First-principles data

We ran PET-OMat-S (machine-learned potential) on CuPt-ordered AsGa2Sb [R3m] (-2.25% biaxial strain in the (0001) plane) and found that its energy relative to the unstrained structure is 10.21 meV atom⁻¹ and its average in-plane stress (tensile positive) is -2.781 GPa.
When AlGa5N6 [Pm] is calculated with PBEsol, the formation energy is -0.77 eV atom⁻¹.
When NaSi2N3 [Cmc21] (-2.4% uniaxial strain along [010], other dimensions held) is calculated with PBEsol, the energy relative to the unstrained structure is 6.717 meV atom⁻¹ and the axial stress under uniaxial loading (tensile positive) is -8.389 GPa.
We ran HSE06@PBE on BaO6PbSn2 [Amm2] (+1.6% biaxial strain in the (001) plane, other dimensions held) and found that its computed minimum direct band gap is 2.478 eV.